DFT results

Crystal; Space group; Theory; Result
YMg2Pd; Cmcm, orthorhombic; r2SCAN meta-GGA; "nearest neighbours (Mg–Pd) 2.78 Å; nearest neighbours (Y–Pd) 2.95 Å"
Na2PaTi2S6; C2/m, monoclinic; r2SCAN meta-GGA; "nearest neighbours (Ti–S) 2.52 Å; nearest neighbours (Pa–S) 2.66 Å; nearest neighbours (Na–S) 2.82 Å"
AgHg2GaTe4; I-42m, tetragonal; r²SCAN+rVV10; "nearest neighbours (Ga–Te) 2.63 Å; nearest neighbours (Ag–Te) 2.78 Å; nearest neighbours (Hg–Te) 2.82 Å"
ThFe4Al8; I4/mmm, tetragonal; r2SCAN meta-GGA; "nearest neighbours (Fe–Fe) 2.50 Å; nearest neighbours (Fe–Al) 2.55 Å; nearest neighbours (Th–Al) 3.07 Å"
Li4NiGeO6; C2, monoclinic; r²SCAN+U; "nearest neighbours (Ni–O) 1.87 Å; nearest neighbours (Ge–O) 1.89 Å; nearest neighbours (Li–O) 1.99 Å"
Ba3V4(PO4)6; P21, monoclinic; r²SCAN+U; "nearest neighbours (P–O) 1.51 Å; nearest neighbours (V–O) 1.93 Å; nearest neighbours (Ba–O) 2.69 Å"
FrSF5; Pnma, orthorhombic; r2SCAN meta-GGA; "nearest neighbours (S–F) 1.61 Å; nearest neighbours (Fr–F) 3.15 Å"
Co2Ni4Pt3; C2/m, monoclinic; r2SCAN meta-GGA; "nearest neighbours (Co–Co) 2.49 Å; nearest neighbours (Ni–Ni) 2.51 Å; nearest neighbours (Co–Pt) 2.54 Å; nearest neighbours (Ni–Pt) 2.54 Å"
Sr6Bi2SbN; P21/c; r²SCAN+rVV10; "nearest neighbours (Sr–N) 2.63 Å; nearest neighbours (Sr–Sb) 3.15 Å; nearest neighbours (Sr–Bi) 3.36 Å"
Co3(N2H4)2(N3)6; P21/c, monoclinic; r2SCAN meta-GGA; "nearest neighbours (N–H) 1.02 Å; nearest neighbours (N–N) 1.15 Å; nearest neighbours (Co–N) 2.07 Å"
Ca2O(OH)2; P-3m1, trigonal; r²SCAN+rVV10; "nearest neighbours (O–H) 0.96 Å; nearest neighbours (Ca–O) 2.32 Å"
Tl2UV2S6; C2/m, monoclinic; r2SCAN meta-GGA; "nearest neighbours (V–S) 2.43 Å; nearest neighbours (U–S) 2.62 Å; nearest neighbours (Tl–S) 3.15 Å"
K3ScSb2; Ibam, orthorhombic; r²SCAN+rVV10; "nearest neighbours (Sc–Sb) 2.88 Å; nearest neighbours (K–Sb) 3.49 Å"
NaAl2WO6; C2/c, monoclinic; r²SCAN+U; "nearest neighbours (Al–O) 1.75 Å; nearest neighbours (W–O) 1.86 Å; nearest neighbours (Na–O) 2.28 Å"
Y2Ni2Te; P-6m2, hexagonal; r2SCAN meta-GGA; "nearest neighbours (Ni–Ni) 2.31 Å; nearest neighbours (Y–Ni) 2.95 Å; nearest neighbours (Y–Te) 3.16 Å"
LiSmEu2O4; Pnma; r2SCAN meta-GGA; "nearest neighbours (Li–O) 1.85 Å; nearest neighbours (Sm–O) 2.29 Å; nearest neighbours (Eu–O) 2.51 Å"
Ag5Sc2Cl12; C2/m; r²SCAN+rVV10; "nearest neighbours (Sc–Cl) 2.45 Å; nearest neighbours (Ag–Cl) 2.49 Å"
K2LiOCl; P4/mmm, tetragonal; r2SCAN meta-GGA; "nearest neighbours (Li–O) 1.83 Å; nearest neighbours (K–O) 2.69 Å; nearest neighbours (K–Cl) 3.25 Å"
K2NpSnCl8; P2/m; r²SCAN+U; "nearest neighbours (Np–Cl) 2.60 Å; nearest neighbours (Sn–Cl) 2.69 Å; nearest neighbours (K–Cl) 3.00 Å"
Mg14GaSb; P-6m2, hexagonal; r2SCAN meta-GGA; "nearest neighbours (Mg–Ga) 3.10 Å; nearest neighbours (Mg–Mg) 3.11 Å; nearest neighbours (Mg–Sb) 3.14 Å"
YFe4B2; Cmmm, orthorhombic; r2SCAN meta-GGA; "nearest neighbours (Fe–B) 2.14 Å; nearest neighbours (Y–B) 2.71 Å"
LaZn2Al4; Cmmm; r2SCAN meta-GGA; "nearest neighbours (Zn–Zn) 2.48 Å; nearest neighbours (Zn–Al) 2.58 Å; nearest neighbours (La–Zn) 3.25 Å"
RhAgZn2; P4/mmm, tetragonal; r2SCAN meta-GGA; "nearest neighbours (Rh–Zn) 2.57 Å; nearest neighbours (Ag–Zn) 2.75 Å"
Ba3Bi2F; Cmcm; r²SCAN+rVV10; "nearest neighbours (Ba–F) 2.59 Å; nearest neighbours (Ba–Bi) 3.56 Å"